Calculated properties

compound; symmetry; case; functional; remark; result
dissociation of NH3* into NH2* and H* on the Si-terminated TiSi(210) surface (lattice parameters b < c < a); -; -; harmonic transition-state theory on r2SCAN+rVV10//rev-vdW-DF2; the same calculation in rev-vdW-DF2 missed its lab check on barriers; "log10(kf/s⁻¹) at 200 °C 0.0; log10(kf/s⁻¹) at 300 °C 2.2; log10(kf/s⁻¹) at 400 °C 3.7; log10 of the reverse rate constant in s⁻¹ at 300 °C, per site at unit coverages 4.7; log10 of the reactive sticking probability at 300 °C -2.5"
ZrO2 with the monoclinic P21/c structure, Dy acceptors on 6.25% of the cation sublattice, O-site vacancies (1.56%) providing charge compensation; -; no applied stress, one SQS realization with cell contents Zr30Dy2O63; r2SCAN+rVV10; -; "mass density 5.941 g cm⁻³; effective polar vibrational mode frequency 345 cm^-1"
Cu self-diffusion along the coincidence interface of Cu(111) with Al-terminated α-Al2O3(0001); -; surface cell ratio 13:4, misorientation 13.9°, ε1 = -4.2% and ε2 = -4.2% in Al2O3; PBEsol; "the same calculation in r2SCAN missed its lab check; an idealized interface; metastable, as the host can rebuild around the defect; the cell's two interfaces act on each other across the thin layer"; energy required to form a Cu self-interstitial 0.57 eV
disordered RuO2 layer on Ru(0001), with 3.8 OH per nm² (a model of ruthenium's native oxide); -; "tricarbonyl(trimethylenemethane)ruthenium adsorbed on a full inhibitor layer of aniline (bound by aniline + OH* → C6H6N* + H2O; 3.8 per nm²), simulation cell cross-section 1.57 nm²"; transition-state theory on optB88-vdW//r2SCAN+rVV10; "not checked against measurements; its electronic state is in doubt; one patch of a glass that a learned potential made; with estimated vibrations"; "log10 k_des (k_des in s⁻¹) for desorption of the intact molecule at 150 °C 11.1; log10 k_des (k_des in s⁻¹) for desorption of the intact molecule at 250 °C 12.3"
InP; F-43m; (111) intrinsic stacking fault, 2% biaxial tensile strain in the plane, periodic repeat of 47 Å; TASK on r2SCAN geometries; "not checked against measurements; a shift away from the gap comes only from the repetition"; "calculated band-gap shrinkage -0.021 eV; valence band edge shift with respect to the perfect crystal -0.006 eV; CBM shift relative to the perfect crystal 0.015 eV"
3C-SiC (F-43m) with N on 6.25% of the C sites (3.0×10²¹ cm⁻³); -; periodic array of neutral dopants, at the undoped r2SCAN lattice, no spin-orbit coupling; r²SCAN; the same calculation in HSE06 missed its lab check; "optical mass for the same number of electrons added to the frozen bands of the undoped host 0.413 m0; unscreened Drude plasma frequency of the pure host with equivalent rigid-band electron doping 3.18 eV"
aqueous Ga-O scission with H2O2 as the etching species (no O-O cleavage, Ga(OH)2(H2O)-OGa(OH)2(H2O) cluster for Ga2O3); -; 3 extra explicit H2O, [etchant] = 1 M, incoming ligand coordinates to the metal first; PBE0-D3(BJ)/SMD//B3LYP-D4; "this method missed its lab check; the change with temperature is unreliable; the metal has fewer neighbors than in many solids, so may react far more easily than its film; the metal may hold too few waters; ωB97M-V's barriers on metals are below measured ones; forms with a further bridge, which can be much lower, were left out"; log₁₀(k_TST/s⁻¹) per bond (80 °C, [etchant] = 1 M) 6.3
ferroelectric LiNbO3; R3c; substitutional La impurity at the Li site; HSE06; -; PL FWHM (300 K, hole capture, initial charge +1) 0.44 eV
gas-phase dissociation ZnEt(nBu) → Zn(nBu) + C2H5; -; -; r2SCAN-D4//ωB97X-D3(BJ); not checked against measurements; ΔE_diss(0 K) 2.60 eV
a free-standing (011) film of 6 cation layers cut from polar orthorhombic (Pca21) Hf0.5Zr0.5O2; -; polar axis c, Hf and Zr in alternate planes, with 1 × (OH⁻ added on the positive face and H⁺ added on the negative face) per 37 Å² cell; LDA on r2SCAN+rVV10 geometries; not checked against measurements; "surface energy (mean of both faces, relative to the crystal and free H2O at 0 K) 1.27 J/m^2; excess energy over the bulk monoclinic (P21/c) polymorph and free H2O molecules at 0 K 539.7 meV per cation; E(parent bulk) − E(monoclinic P21/c bulk) 43.3 meV per cation; ΔE per surface charge pair added by H2O uptake, vs. the bare slab (negative if favorable) -3.408 eV"
a Si dangling bond (backed by two Si and one O) near the interface of HfO2/SiO2 on Si(001); -; 0.6 Å into the Si from interface 1, the upper (001) face of Si against SiO2, total charge +1, reaction: Si-H + H in a bond of the channel → bare Si + H2; HISS + transition-state theory with a kT/h prefactor; "one path at one site in one model; the same calculation in HSE06 missed its lab check"; "log10 of the reverse-reaction rate per second with zero-point vibrational energy correction, 125 °C 3.1; log10 of the reverse-reaction rate per second with zero-point vibrational energy correction, 400 °C 7.3"
layer of adsorbed F atoms on Mo/Si-terminated tetragonal MoSi2(110); -; cell cross-section 1.25 nm^2; optB88-vdW//rev-vdW-DF2; not checked against measurements; "E_f per adsorbate at 0.8 nm⁻² (average, referenced to F2(g)) -3.81 eV; E_f per adsorbate at 2.4 nm⁻² (average, referenced to F2(g)) -3.78 eV; E_f per adsorbate at 5.6 nm⁻² (average, referenced to F2(g)) -3.70 eV; E_f per adsorbate at 8.0 nm⁻² (average, referenced to F2(g)) -3.66 eV; E_f per adsorbate at 15.2 nm⁻² (average, referenced to F2(g)) -3.33 eV"
gaseous LaF2; -; name: lanthanum difluoride; ωB97M-V//ωB97X-D3(BJ); the ion may have a lower form; "La 6s contribution to the orbital occupied by the extra electron at the optimized anion geometry 75 %; La 5d contribution to the orbital occupied by the extra electron at the optimized anion geometry 11 %; proportion of the additional electron's orbital in the relaxed negative ion not described by the free atoms' occupied shells 13 %; r.m.s. radius of the attached electron's orbital in the geometry-optimised anion 2.9 Å"
BBB adsorbed on Al-terminated RuAl(100); -; -; RPBE//rev-vdW-DF2; the same calculation in rev-vdW-DF2 missed its lab check; E_f (vs. BH3(g), H2(g)) -0.74 eV
amorphous InGaZnO4 (cooled at 270 K/ps); -; "Zn atom (bonded to 3 O; to 4 O without the defect; 1.98 Å from the defect) at an O vacancy (charge 0; the missing O was bonded to 2 In and 2 Zn; nearest metals In at 1.4 Å, Zn at 2.0 Å, Zn at 2.0 Å, Zn at 3.3 Å and Ga at 3.3 Å)"; LAK on r2SCAN geometries; "such values missed their lab check; a learned potential made the glass; the structure isn't a minimum in HSE06; includes a lasting rearrangement of the glass; the sign means little, as η is near 1"; QCC C_Q for Zn-67 17.7 MHz
fourth transition state in the aqueous cleavage of the B-O bond of B(OH)2-OB(OH)2 (a cluster model of B2O3) by water; -; "3 further explicit waters, in pure water, associative path; at this point: B-O breaks"; ωB97M-V/SMD//B3LYP-D4; -; "B-O WBO (bond to leaving group) 0.40; IAO partial charge of the central B 0.93 e; IAO charge on the leaving O -0.67 e"